orthorhombic CuV5 (Cmmm, orthorhombic) was studied in PBEsol, where its bulk modulus K equals 192 GPa. Within PBEsol, tetragonal AlInHgTe4 (I-4, tetragonal) is found to have a bulk modulus K of 28 GPa. rhombohedral ZnCd3Se2Te2 (R3m, rhombohedral) was studied in PET-OMat-S (machine-learned potential), where its bulk modulus K equals 40 GPa. Hf3Rh (Fm-3m) was studied in HSE06, where its bulk modulus K equals 136 GPa. FeCo2Ni5 (P2/m) was studied in PET-OMat-S (machine-learned potential), where its bulk modulus K equals 183 GPa. RuPt2Ag (P4/mmm) was studied in PBEsol, where its bulk modulus K equals 232 GPa. orthorhombic Zn2Ni2Co3FeN2 (Fmmm, orthorhombic) was studied in PBEsol, where its bulk modulus K equals 198 GPa. orthorhombic In2ZnCu3Hf3Mg3 (Imm2, orthorhombic) was studied in r2SCAN, where its bulk modulus K equals 96 GPa. IrNi2ZnB (P4/mmm) was studied in HSE06, where its bulk modulus K equals 207 GPa. trigonal Ti2HfSiC4 (P3m1, trigonal) was studied in LDA, where its bulk modulus K equals 181 GPa. Within PET-OMAD-S (machine-learned potential), tetragonal SnBe2GeP4 (I-4, tetragonal) is found to have a bulk modulus K of 80 GPa. tetragonal TiYC (P4/nmm, tetragonal) was studied in PBEsol, where its bulk modulus K equals 112 GPa.